## (010)-oriented ordered Sn0.5Ge0.5O2 surface (Pmn2_1, #31), slab thickness = 9.3 Å
PBE+D3(BJ) results
electron affinity χ: 6.58 eV

## W3Ge2Si4 (Fmm2, #42), neutral Ge vacancy (V_Ge), 27-atom cell, chemical potentials of the pure elements
vdW-DF results
remark: doubtful: it includes the strain energy of another functional's geometry
E_f: 0.82 eV

## NbMoSe4 (P-6m2), Fe substituting for Mo, 1 in 4
DFT-LDA results
N(E) within ~0.4 eV of EF: 0.544 states/eV per atom
spin polarization P close to the Fermi level: 12.86 %
total spin moment ms of the cell: 1.383 Bohr magnetons
maximum site-projected spin moment: 1.333 Bohr magnetons

## (100)-oriented indium sesquioxide surface (C2/m, #12), slab thickness = 12.9 Å
DFT (PBE) results
valence band maximum below the vacuum level: 6.49 eV
lab value: In2O3 (Ia-3): ionisation energy 8.15 eV

## (100)-oriented CuIn2PS2 surface (I-4m2, #119), slab thickness = 4.0 Å
DFT (PBEsol) results
average nearest-neighbour interatomic distance: 2.360 angstrom
slab thickness between the outermost nuclei: 4.344 angstrom
shortest nearest-neighbor distance: 2.264 angstrom

## (11-20)-oriented ordered In0.5Ga0.5Sb surface (P3m1, #156), slab thickness = 8.9 Å
DFT (PBEsol) results
average nearest-neighbour interatomic distance: 2.682 angstrom
slab thickness between the outermost nuclei: 7.540 angstrom
shortest nearest-neighbor distance: 2.616 angstrom

## ZnAl2SiO6 (P-3m1, #164), Ga incorporated on the Si sublattice (Ga_Si), 1 out of 4
PBE+D3(BJ) results
substitutional energy: 1.18 eV

## NaTi2O4 (Fd-3m, #227)
DFT (PBEsol) results
calculated energy gap: 0.00 eV